Simulation summary

FeNb2S6 (C2/m) by HSE (remark: doubtful: it includes the strain energy of another functional's geometry) => formation enthalpy -0.89 eV/atom